The etch step (*O)3SiCl + H2O(g) → (*O)3Si(OH) + HCl(g) (H2O replacing Cl) on α-cristobalite SiO2(101) at a surface chlorine density of 4.9 nm⁻² (1.63 nm² cell) was studied in r2SCAN+rVV10, where its silicon-oxygen distance in the transition-state geometry, for the bond that forms equals 1.74 Å, its chlorine-hydrogen distance in the transition-state geometry, for the bond that forms equals 1.79 Å, its r(O-H) at the TS, bond broken equals 1.05 Å, its r(Si-Cl) at the TS, bond broken equals 2.54 Å and its lower-bound estimate of the imaginary harmonic frequency at the transition state equals 257 cm-1.